* Mo3MgS4 in P-1, wavelength: 365, thickness: 1000, diameter: 30, bias: 2, gap: HSE06, bands: semilocal: a photodiode's simulation (drift-diffusion, with HSE06's gap and AMSET on r2SCAN's bands) photodiode cut-off frequency 4.22 GHz, quantum efficiency under 365 nm illumination 100 %, efficiency-bandwidth product 4.22 GHz, saturation photocurrent density 503.5 A/cm²